DFT results

compound & space group & case & theory & remark & result \\
\hline
monoclinic PbCr$_{2}$O$_{5}$ & P2$_{1}$/m, no. 11 & - & HSE06 & not the ground state; doubtful & direction-averaged hole mass m$_{h}$ (harmonic mean) 2.800 mₑ \\
monoclinic PbRuO$_{3}$ & P2$_{1}$/m, no. 11 & external pressure of 4 GPa & mTASK & - & direction-averaged hole mass m$_{h}$ (harmonic mean) 0.645 mₑ \\
trigonal Sn$_{3}$Br$_{4}$I$_{2}$ & P-3m1, no. 164 & (0001)-plane biaxial strain: -1% & r²SCAN+rVV10 & - & direction-averaged hole mass m$_{h}$ (harmonic mean) 1.337 mₑ; E$_{strained}$ − E$_{unstrained}$ 0.710 meV per atom; average in-plane normal stress (+ tensile, − compressive) -0.300 GPa \\
trigonal W$_{2}$Mo$_{2}$SeTe$_{7}$ & P3m1, no. 156 & uniaxial strain ε = +2% along [1-100] & r²SCAN+rVV10 & - & direction-averaged hole mass m$_{h}$ (harmonic mean) 1.296 mₑ; E$_{strained}$ − E$_{unstrained}$ 3.866 meV per atom; uniaxial stress σ (positive in tension) 2.485 GPa \\
C14H8S2 & P21/c & - & rVV10 & - & direction-averaged hole mass m$_{h}$ (harmonic mean) 2.505 mₑ; shear modulus (VRH average) 5.43 GPa; Young's modulus (Voigt–Reuss–Hill average) 14.42 GPa; ν$_{VRH}$ 0.328 \\
tetragonal Bi$_{2}$Sb$_{4}$O$_{8}$BrCl & I4/mmm, no. 139 & keeping the In$_{2}$Sb$_{4}$O$_{8}$BrCl lattice & r²SCAN & - & direction-averaged hole mass m$_{h}$ (harmonic mean) 0.624 mₑ; shear modulus (VRH average) 51.50 GPa; Young's modulus (Voigt–Reuss–Hill average) 133.6 GPa; single-crystal elastic constant C11 271.1 GPa; single-crystal elastic constant C12 69.10 GPa \\
rhombohedral SrMgSn$_{2}$O$_{6}$ & R3, no. 146 & keeping the MgCdSn$_{2}$O$_{6}$ lattice & r²SCAN & doubtful & direction-averaged hole mass m$_{h}$ (harmonic mean) 2.857 mₑ \\
orthorhombic Th$_{4}$N$_{2}$As$_{2}$SO & C222, no. 21 & - & PBEsol & - & direction-averaged hole mass m$_{h}$ (harmonic mean) 0.285 mₑ; median of the optical transition energies 2.909 eV \\